Calculated properties

Cs3CaCu4(SO4)8 (P1, triclinic) | r²SCAN+U | computed electronic band gap: 0.67 eV
Ga2MoO6 (Pbcn, orthorhombic), (010) slab | r²SCAN+rVV10 | IE (semilocal DFT): 6.58 eV | χ (semilocal DFT): 4.44 eV
CaMg15W8O40 (Cm, monoclinic) | r²SCANh | computed band gap with SOC: 3.74 eV | ρ: 5.40 g/cc | energy above the convex hull of competing phases: 86 meV/atom
TlMgF3 (Pm-3m) | r2SCAN | volume: 13.6 Å^3/atom